We ran HISS on N on O's site in monoclinic HfO2 in P21/c (on the O site with 3 Hf neighbours at a mean 2.08 Å, net spin 0 μB at charge +3 and 1 μB at charge +2, in a metastable form at charge +3) (remark: one charge is never the lowest (negative U); a lower electronic state was found; the host also self-traps holes; such values missed their lab check) and found that its vertical photoionization energy for hole emission from charge state +3 is 2.41 eV.